Calculated properties

According to MACE-MPA-0 (machine-learned potential), AlMn₃Co₄ (Im3̄m) has an incompressibility of 185 GPa.
According to PET-OMat-S (machine-learned potential), Co₄NbTi (Pmma) has an incompressibility of 195 GPa.
According to PET-OMAD-S+D3(BJ) (machine-learned potential), K₃P (P6₃/mmc) has an incompressibility of 17 GPa.
As measured, Ru (P63/mmc) has a bulk modulus of 320.8 GPa (300 K). According to PBEsol, Ru (Fm-3m) has an incompressibility of 342 GPa.
At the LDA level, ZnMgCl₄ (P4̄m2) shows an incompressibility of 34 GPa.
According to PET-OMAD-S (machine-learned potential), Al₂ScB₅As₈ (Cm) has an incompressibility of 80 GPa.
At the SevenNet-0 (machine-learned potential) level, AlAuSe₂ (P6₃/mmc) shows an incompressibility of 58 GPa.
At the MACE-MPA-0 (machine-learned potential) level, InGaAl2Se6 (R3) shows an incompressibility of 59 GPa.
At the MACE-MPA-0 (machine-learned potential) level, Co₅Re₃ (Pmm2) shows an incompressibility of 258 GPa.
At the LDA level, SnCSi (C2/m) shows an incompressibility of 115 GPa.
At the PET-OMat-S (machine-learned potential) level, Co₆FeMn (P4/mmm) shows an incompressibility of 93 GPa.
According to PET-OMAD-S+D3(BJ) (machine-learned potential), In₄YN₅ (I4/m) has an incompressibility of 176 GPa.
According to PBE+D3(BJ), Cd2PCl (R3m) has an incompressibility of 34 GPa.
At the PET-OMAD-S (machine-learned potential) level, GaB₂P₃ (I4̄m2) shows an incompressibility of 127 GPa.
According to PBEsol, LuSc₂LaO₆ (R3) has an incompressibility of 151 GPa.
At the rVV10 level, Ga₃InTe₄ (P3m1) shows an incompressibility of 26 GPa.
According to PET-OMAD-S (machine-learned potential), Al₂PN (P4̄m2) has an incompressibility of 123 GPa.
At the PET-MAD-S 1.6 (machine-learned potential) level, ZnPtSe₂ (C2/m) shows an incompressibility of 54 GPa.
At the vdW-DF-cx level, SnGe (F4̄3m) shows an incompressibility of 52 GPa.
In experiments on AlYO3 (GdFeO3-type perovskite, Pnma), the bulk modulus is 192 GPa (isothermal, from high-pressure compression). According to PBE, AlYO₃ (Imma) has an incompressibility of 185 GPa.
According to PET-OMat-S (machine-learned potential), SnMnS₂ (C2/m) has an incompressibility of 63 GPa.
At the MACE-MPA-0 (machine-learned potential) level, NbHfO₄ (Pc) shows an incompressibility of 200 GPa.
At the PET-OMAD-S (machine-learned potential) level, Cs2HgGeCl6 (Amm2) shows an incompressibility of 23 GPa.
According to SevenNet-l3i5 (machine-learned potential), AlV₂Y₂Sb (Amm2) (remark: not the ground state) has an incompressibility of 79 GPa.
At the PET-OMat-S (machine-learned potential) level, Al₃Ga₃P₅Sb (P3m1) shows an incompressibility of 69 GPa.
At the PBE level, Co₃Ta (Pm3̄m) (cell parameters taken from TaRu₃) shows an incompressibility of 82 GPa.
According to LDA, SnPbCl₄ (R3̄m) has an incompressibility of 25 GPa.
As measured, GaN (P63mc) has a bulk modulus of 194 GPa (hexagonal, Voigt average of measured single-crystal stiffnesses). At the PBE level, wurtzite GaN shows an incompressibility of 171 GPa.
According to revPBE+D3(BJ), AgO₄I (I4̄2m) has an incompressibility of 35 GPa.
At the PET-OMat-S+D3(BJ) (machine-learned potential) level, HgMn₃S₃Se (Pm) shows an incompressibility of 57 GPa.
According to PBEsol, NaSb (P4/mmm) (cell parameters taken from NaPb) has an incompressibility of 25 GPa.
Experiment gives unstrained GaP (zincblende, F-43m) a bulk modulus of 88.7 GPa. According to PBE, GaP (F4̄3m) (cell parameters taken from InP) has an incompressibility of 19 GPa.